Formula	Space group	Theory	Formation energy from the elements [eV/atom]
tetragonal CuGeInSe4	I-4	r²SCAN+rVV10	-0.45